DFT results

formula; space group; case; functional; remark; surface energy [J m⁻²]; observed
Fe2CuAl3; P4/mmm; (110) slab, 4.1 Å thin film; DFT (PBEsol); -; 1.86; -
Sc4Ir2Rh; R-3m; (0001) slab, 14.6 Å thin film; optB88-vdW; doubtful: it includes the strain energy of another functional's geometry; 1.36; -
AuAsO3; C2/m; (100) slab, 4.8 Å thin film; DFT (PBEsol); -; 0.48; -
Cs2NaTiF6; Fm-3m; (110) slab, 9.3 Å thin film; SevenNet-l3i5 (machine-learned potential); -; 0.23; -
TiMo6; Fmmm; (100) slab, 7.8 Å thin film; r2SCAN+SOC; doubtful: it includes the strain energy of another functional's geometry; 3.28; -
quartz (SiO2); P3221; (0001) slab, 5.5 Å thin film; PBEsol+D3(BJ); doubtful: it includes the strain energy of another functional's geometry; 2.51; SiO2 (quartz, P3121): mean surface energy = 0.78 J/m² (powder)
TaNbMoMn; P4mm; (110) slab, 13.2 Å thin film; r2SCAN+rVV10; doubtful: the cells may be in different spin or electronic states, so their differences needn't come from the stated change; 3.15; -
Ga4NAs2Sb; I-42m; (100) slab, 13.8 Å thin film; r2SCAN+D3(BJ)-ATM; -; 1.18; -